PtTa [Cmcm, orthorhombic], (010) biaxial strain, ε = -3% / r2SCAN meta-GGA (remark: without LO-TO splitting) / top optical phonon: 208 cm⁻¹
ZnLiSbO₄ [I-4, tetragonal] / PET-OMAD-S+D3(BJ) (machine-learned potential) (remark: without LO-TO splitting) / top optical phonon: 712 cm⁻¹
Mo₄S₇Se [Cm, monoclinic] / r2SCAN+D3(BJ) (remark: without LO-TO splitting) / top optical phonon: 471 cm⁻¹
Cu₃Ni [Pm-3m, cubic], lattice parameters set to NiPt₃ values / DFT-LDA (remark: without LO-TO splitting) / top optical phonon: 125 cm⁻¹
Hf2NiAl3 [R-3m] / PET-OMat-S (machine-learned potential) (remark: without LO-TO splitting) / top optical phonon: 472 cm⁻¹
ScSi₂ [Cmcm, orthorhombic] / HSE06 hybrid DFT (remark: without LO-TO splitting) / top optical phonon: 453 cm⁻¹
rutile RuO₂, (110) biaxial strain, ε = -1.5% / GFN1-xTB (tight binding) (remark: without LO-TO splitting) / top optical phonon: 567 cm⁻¹ [experimental value: unstrained RuO2 (rutile, P42/mnm): highest zone-centre phonon 716 cm⁻¹ (single crystal, B2g, highest of Raman-active modes only, Raman scattering)]
K2MgZnSTe2 [Cm] / DFT (PBEsol) (remark: without LO-TO splitting) / top optical phonon: 387 cm⁻¹
delta-Pd2Al3 [P-3m1] / r2SCAN meta-GGA (remark: without LO-TO splitting) / top optical phonon: 338 cm⁻¹
AlIr₂TiY [I-4m2, tetragonal] / HSE06 hybrid DFT (remark: without LO-TO splitting) / top optical phonon: 364 cm⁻¹
Pb₂CuAs₃ [Cc, monoclinic], (010) biaxial strain, ε = +3% / DFT (PBEsol) (remark: without LO-TO splitting) / top optical phonon: 233 cm⁻¹
RhIrFeGe [F-43m, cubic] / SevenNet-0 (machine-learned potential) (remark: without LO-TO splitting) / top optical phonon: 204 cm⁻¹
ScRhNiCd [F-43m] / r2SCAN meta-GGA (remark: without LO-TO splitting) / top optical phonon: 225 cm⁻¹
CuAgHgSnSe2Te2 [C2] / PET-OMat-S (machine-learned potential) (remark: without LO-TO splitting) / top optical phonon: 191 cm⁻¹
Rb2AuCl [Fm-3m] / DFT (PBEsol) (remark: without LO-TO splitting) / top optical phonon: 85 cm⁻¹
HfSnSi₂O₈ [Cmm2, orthorhombic] / PET-MAD-S 1.6 (machine-learned potential) (remark: without LO-TO splitting) / top optical phonon: 890 cm⁻¹